Computed values

Compound; Space group; Case; Method; Remark; Result
Ti_Co at the Σ5 (310)[001] STGB in fluorite-type CoSi2; -; 1.12 solute atoms/nm²; r²SCAN + Landauer transport; "this method missed its lab check on pure metals' clean boundaries; a lower structure may exist; a lower, rearranged form isn't counted; may not be converged"; "added area-specific resistance vs. the undoped boundary 0.18 fΩ m²; specific resistance (resistance × area) 2.53 fΩ m²; mean electron reflectance 66.8 %; ballistic Landauer conductance per unit area 0.2639 ×10¹⁵ S/m²"
tantalum mononitride; No. 189; S at a vacancy trap on the N sublattice; RPBE on rescaled r²SCAN geometries; "not checked against measurements; the small cell strains the interstitial, raising its energy"; "log10 of the vacancy concentration per host atom required to trap 50% of the S at 100 °C -48.4; log10 of the vacancy concentration per host atom required to trap 50% of the S at 400 °C -26.6; log10 of the vacancy concentration per host atom required to trap 50% of the S at 800 °C -16.5"
gaseous SiH3(iPr-amd); -; name: (N,N'-diisopropylacetamidinato)silane; binary-encounter-Bethe (BEB) theory on Hartree-Fock orbitals with an ωB97M-V threshold; this method missed its lab check; peak electron-impact total ionization cross section (TICS) 28.0 Å²
NH adsorbed on Al/Ni-terminated NiAl(110) precovered with 7.5 Al(CH3) per nm²; -; 0.94 nm² cell; rev-vdW-DF2; "this method missed its lab check on clean surfaces; an adsorbed state may be short-lived"; "ΔE_f [NH3(g)/H2(g) reference] 0.30 eV; adsorption energy relative to that on the clean surface (positive = destabilized) 0.61 eV"
the aqueous cleavage of the Si-Sn bond of SiH2(OH)-SnH3 (a cluster model of SiGeSn) by F⁻; -; 3 further explicit waters, etchant at 1 mol/L, associative path; PBE0-D3(BJ)/SMD//B3LYP-D4; "this method missed its lab check; no saddle was found, so a constrained structure stands in for it; in ωB97M-V/SMD it lies below a neighboring minimum, so is no barrier from that side"; ΔG of TS2 vs. separated reactants (Si–Sn cleavage, 25 °C) 31.4 kJ mol⁻¹
decomposition of adsorbed CH3N(C)CH2CN(CH)CH3 to adsorbed CH3N(C)CH2CNCH3 and adsorbed CH on the Co(0001) surface; -; -; harmonic transition-state theory on RPBE//rev-vdW-DF2; -; "decadic logarithm of the forward rate coefficient in s⁻¹ at 200 °C 7.7; decadic logarithm of the forward rate coefficient in s⁻¹ at 300 °C 8.7; decadic logarithm of the forward rate coefficient in s⁻¹ at 400 °C 9.4; log₁₀(k_−1/s⁻¹), reverse step, per site with θ = 1 for each reacting adsorbate, T = 300 °C -1.2"
activated complex for nitrogen diffusion into the (110) face of RhAl terminated by aluminum and rhodium; -; 4 N adatoms per cell (5.3 per nm²), the least tightly bound one between its lowest-energy adsorbed and absorbed (up to 2.15 Å deep) states, the rest staying on the surface; rev-vdW-DF2; the highest saddle may be that of a move along the surface; "N vibrational frequency (lower of two transverse modes, frozen lattice) 532 cm^-1; N vibrational frequency (higher of two transverse modes, frozen lattice) 591 cm^-1"
polar orthorhombic ZrO2 (space group 29) with cation-site Gd at 12.5% and compensating O vacancies on 3.12% of the O sublattice; -; ε_xx = ε_yy = -2% referred to the polar phase's (001) plane, this phase's own lowest-energy orientation, one SQS realization, Zr28Gd4O62; r²SCAN+rVV10; -; "average volume per cation 34.63 Å3; average biaxial film stress σ_f (compressive negative) -2.8 GPa"
step AlH2(CH3)* → AlH2* + CH3* on the (001) surface of η2-CuAl (b < c < a) with Al/Cu termination; -; -; rev-vdW-DF2; -; "breaking Al-C bond distance at the TS 2.06 angstrom; ν‡ (magnitude of the imaginary frequency, fixed slab) 87 cm^-1; net Bader charge of the adsorbate at the transition state -0.37 e; change in forward activation energy on including zero-point energy -0.04 eV"
OH/H-terminated Ge(100)-(2×1) (one of each per dimer, all OH on the same side of the dimer row); -; "band of the rock of CH3 bonded to N (the lower in wavenumber of 2 such; 3 modes per cell) at the reacting site after the step O-H* + Hf(NEtMe)4 → O-Hf(NEtMe)3* + HNEtMe, A_cell = 1.3 nm²"; rev-vdW-DF2; "not checked against measurements; the product may have lower forms"; out-of-plane IR intensity per cell 0.5 km/mol
β-gallia; No. 12; (Ca_Ga + N_O) complex, charge +3, spin 1/2, on the O site with 3 Ga at a mean 1.91 Å and the Ga site with 6 O at a mean 2.00 Å, about C1 symmetry, nucleus: Ga with 3 O at 1.78 to 1.79 Å and 1 N at 2.24 Å, 2.24 Å from the atom with the most spin; PBEsol on HSE06 geometries; -; "nuclear quadrupole coupling constant (NQCC) of gallium-69 77.1 MHz; ∫(ρ↑ − ρ↓) dV over the atom's Voronoi cell 0.005 electrons"
gaseous NiH(iPr-amd); -; name: (N,N'-diisopropylacetamidinato)hydridonickel; PBE0-D3(BJ)//ωB97X-D3(BJ); "not checked against measurements; a ground state's spin is unsure"; adiabatic ionisation energy 7.07 eV
fragmentation of surface-bound Rh(CH2CHCH2)(CO)2 into surface-bound Rh(CH2CHCH2)(CO) and CO on the (111) face of rhodium initially covered by 7.9 CO/nm²; -; lateral cell area: 1.01 nm²; RPBE//rev-vdW-DF2; the reactant is unbound in this method, so this means little; intrinsic activation energy of the surface step, from the adsorbed reactant 0.45 eV
Ta4N5; I4/m; interstitial Zr; r2SCAN; "not checked against measurements; it pushes an atom of Ta off its site"; E_sol(Zr) vs. bulk Zr -0.72 eV
interstitial hydrogen in amorphous indium gallium zinc oxide (In:Ga:Zn = 2:3:1); -; structure 6, 174 atoms per cell, E_F = E_C, μ = ½E(H2); HISS; "a learned potential made the glass; not checked against measurements"; E_f at the most stable site (q = +1) -0.70 eV
(0001) surface of β-Si3N4 covered with NH2 (6.0 nm⁻²) and NH (6.0 nm⁻²); -; "reaction N-Ti(NH2)(NMe2)2* + NH3 → N-Ti(NH2)2(NMe2)* + HNMe2 (co-reactant's ligand exchange; following N-H* + Ti(NMe2)4 → N-Ti(NMe2)3* + HNMe2 and then N-Ti(NMe2)3* + NH3 → N-Ti(NH2)(NMe2)2* + HNMe2; the grafted Ti is bonded to one NH of the surface), lateral cell size 1.50 nm²"; r²SCAN+rVV10; -; length of the newly formed Ti–N bond in the product 1.92 angstrom
indium gallium oxide (amorphous, 2 In per 1 Ga); -; "O atom (neighbours Ga at 1.86 Å (which has 4 O), In at 2.12 Å (6 O), In at 2.14 Å (5 O); 2.58 Å from the defect) at interstitial H (charge -1; as H on metal; nearest metals In at 1.8 Å, In at 1.8 Å, Ga at 3.0 Å, Ga at 3.1 Å and In at 3.3 Å)"; HSE06 on r²SCAN geometries; "such values missed their lab check; a learned potential made the glass; usually not the lowest form at this charge"; "¹⁷O quadrupolar coupling constant C_Q 4.63 MHz; EFG tensor asymmetry 0.17"
(101)-oriented alpha-cristobalite SiO2 with 4.9 Q3 Si-OH surface sites per nm²; -; band of the O-H stretch of OH bonded to Hf and Si (one mode per cell) at the reacting site after the step O-H* + Hf(NEt2)4 → O-Hf(NEt2)3* + HNEt2, A_cell = 1.6 nm²; rev-vdW-DF2; "such values missed their lab check in r2SCAN+rVV10; the product may have lower forms"; harmonic normal-mode frequency 3566 cm^-1
h-boron nitride; -; (B_N + V_N) complex, experimental lattice parameters, q = 0, S = 1/2, approximately Cs symmetry; HSE06; -; "total spin-up minus spin-down population of the B atoms 0.83 electrons; total spin-up minus spin-down population of the N atoms 0.17 electrons"
non-crystalline Sc2O3; -; one Kr atom, at one cell's bottleneck, in a ring of 5 Sc and 5 O atoms, centred 1.16 Å from the nearest atom of the undisturbed glass, closest contact Kr to O 2.52 Å; r²SCAN+rVV10; "not checked against measurements; a learned potential made the glass; bonds of the glass change; a lower path may be missing"; "percolation barrier for permeation through the glass, measured from the free gas 5.21 eV; E_a for diffusion (highest transition state on the easiest route through the glass vs. the most stable site) 3.99 eV; ZPVE contribution to the permeation energy barrier 0.02 eV"
aqueous-phase reaction between H2O2 and Hf(OH)3(OHfF2(OH)) producing HfF2(OH)(OOH) and Hf(OH)4; -; 1 mol dm⁻³ in pure water, undissociated forms, no explicit solvent; PBE0-D3(BJ)/SMD//B3LYP-D4; checked against only a few measurements; Gibbs free energy of reaction at 25 °C 12.2 kJ mol⁻¹
Be on Pd's site in amorphous Pd80Si20; -; mean over sites; PBEsol on r²SCAN geometries; "not checked against measurements; a learned potential made the glass"; E_sub (vs. bulk Be and bulk Pd) 0.05 eV
Mn at the coincidence interface of Rh(111) with N-terminated wurtzite AlN(000-1); -; one solute atom per 0.75 nm², matched at 4:3 surface cells, rotated by 30°, AlN strained by -0.1% and -0.1%; PBEsol; "not checked against measurements; an idealized interface, with no sites tried inside the AlN"; E_seg,min (from a bulk Rh substitutional site, negative if bound) -0.38 eV
gas-phase dissociative electron attachment e⁻ + Pt(MeCp)HMe2 → PtHMe2 + MeCp⁻; -; -; r²SCAN-D4//ωB97X-D3(BJ); not checked against measurements; thermodynamic threshold energy at 0 K 1.63 eV
diamond (carbon); -; (Be_C + H_i) complex, lowest-energy configuration for each charge state; HSE06; -; "lowest principal elastic dipole moment at charge -1 and E_F = E_v (positive sign: defect expands the lattice) 11.6 eV; intermediate principal value of the elastic dipole tensor (positive = expansive) for charge state -1, Fermi level at the VBM 18.5 eV; highest elastic dipole principal value for the defect with charge -1, Fermi level at the top of the valence band (expansion positive) 20.8 eV"
amorphous mixed oxide of indium, gallium and zinc in the atomic proportions 5:1:3; -; Ga atom (bonded to 4 O at 1.79 to 1.87 Å), defect-free, melt-quenched sample 5; r²SCAN with semicore states; "such values missed their lab check; a learned potential made the glass"; ⁷¹Ga QCC (C_Q) 8.8 MHz
near-interfacial oxygen vacancy in the Al2O3/In0.5Ga0.5As(110) system; -; 0.8 Å into the amorphous Al2O3 from interface 2, the lower (110) face of In0.5Ga0.5As against Al2O3, at a site bonded to 2 Al + 1 Ga; HISS; "one site in one model; shallow levels aren't counted; includes a wider rearrangement of the stack"; stable charge state q for E_F anywhere in the In0.5Ga0.5As band gap 0.00 e
Mn diffusion along the coincident-site Cu(111)/Al2O3(0001) heterointerface (O-terminated α-Al2O3); -; 13:4 surface unit cells, twist angle 13.9°, in-plane strain in Al2O3 of -4.2% and -4.2%; r2SCAN; "this method missed its lab check; an idealized interface; metastable, as the host can rebuild around the defect"; "sum of migration energy along [-101] and any defect formation energy 1.36 eV; sum of migration energy along [1-21] and any defect formation energy 1.36 eV; activation energy in the easiest direction minus the bulk value -0.52 eV; segregation-corrected activation energy difference, Q_gb + E_seg − Q_bulk (easiest direction) -2.89 eV"
substitutional Rh on the Si site 0.6 Å below the Ni-terminated δ-Ni2Si(100) surface; -; lattice constants ordered b < a < c; rev-vdW-DF2; -; "Δz of Rh from the topmost clean-surface atoms (positive outward) -1.21 angstrom; Rh off-centering distance 0.61 angstrom; d_min(Rh–Ni) 2.40 angstrom; d_min(Rh–Si) 2.55 angstrom; AIM atomic charge q_Rh -0.34 e; maximum host-atom displacement Δr_max 0.37 angstrom"
La-doped HfO2/SiO2 on Si(001); -; "O atom (bonded to 2 Si at 1.64 to 1.65 Å with an angle of 141°; 2.0 Å from the defect's centre; at the Si/SiO2 interface at the channel's lower face) at a Si dangling bond (backed by two Si and one O) with added F (charge 0; 0.2 Å into the amorphous SiO2 from the Si/SiO2 interface at the channel's lower face) in a stack"; r²SCAN ΔSCF on HSE06 geometries; "atoms' shifts narrowly missed their lab check; one small model of the interface"; O 1s core-level shift (CLS) referenced to the same atom in the defect-free cell 0.16 eV
gallium zinc oxide (amorphous, 1 Ga per 2 Zn); -; O atom (neighbours Zn at 1.93 Å (which has 4 O), Zn at 2.01 Å (4 O), Zn at 2.03 Å (4 O), Zn at 2.27 Å (4 O)), no defects, quench #1, broadening = 1 eV, energy calibrated to expt. ZnO peak; LAK with a full core hole on r²SCAN geometries; "such values missed their lab check; a learned potential made the glass"; "O K-edge XANES onset energy at σ = 0.25 Mb 531.58 eV; O K-edge XAS intensity-weighted average energy (IWAE, 528–548 eV) 538.09 eV; position of the 1st of 2 absorption peaks at the O K edge 533.8 eV; O K-edge NEXAFS peak energy (2nd peak out of 2) 537.0 eV"
amorphous mixed oxide of indium, gallium and zinc in the atomic proportions 2:1:3; -; "Zn atom (bonded to 4 O; 3.93 Å from the defect) at an O vacancy (charge 0; the missing O was bonded to 2 In and 2 Zn; nearest metals Zn at 1.4 Å, In at 1.8 Å, Zn at 1.9 Å, In at 2.5 Å and In at 3.5 Å)"; r2SCAN; "not checked against measurements; a learned potential made the glass; with the core hole its sign may differ"; "Zn 1s binding energy shift in the initial-state approximation, relative to the Zn mean in the pristine film 0.03 eV; initial-state Zn 1s core-level shift (CLS) from the same atom's binding energy in the pristine structure -0.14 eV"